crystal; space group; functional; shear modulus [GPa]; Young's modulus (Y) [GPa]
Co2Be2Si; I4/mmm; PBEsol; 74; 199
Co₃Ni₂Pt; Cmmm; r2SCAN; 101; 263